DFT results

## adsorbate-free β-Si3N4(10-10), surface N atom (bonded to H and 2 Si; donating an H bond to N; level with the adsorbate-free surface's top heavy atom) beside reacted acetic acid (split into C2H3O2 (on Si) and H (on N)), coverage 0.76 per nm²
HSE06 ΔSCF on r2SCAN+rVV10 geometries results
remark: its lab check passed, but had no case like this; other products may be lower
BE(N 1s) relative to E_vac of the surface prior to adsorption (single-line experimental calibration): 403.25 eV
N 1s chemical shift referenced to the substrate's own N 1s line: -0.34 eV